According to r2SCAN+D3(BJ)-ATM, LaAlGa2O6 in R-3, rhombohedral (remark: without LO-TO splitting) has a highest-frequency Γ mode without LO–TO splitting of 659 cm-1.
At the r2SCAN meta-GGA level, thortveitite (Sc2Si2O7) in C2/m (remark: without LO-TO splitting) shows a highest-frequency Γ mode without LO–TO splitting of 1160 cm-1.
According to r2SCAN meta-GGA, RbGaTe2 in I4/mcm (remark: without LO-TO splitting) has a highest-frequency Γ mode without LO–TO splitting of 225 cm-1.
According to DFT (PBEsol), Sc2AlF9 in P-3m1, trigonal (-1.6% biaxial strain in the (0001) plane) (remark: without LO-TO splitting) has a highest-frequency Γ mode without LO–TO splitting of 703 cm-1.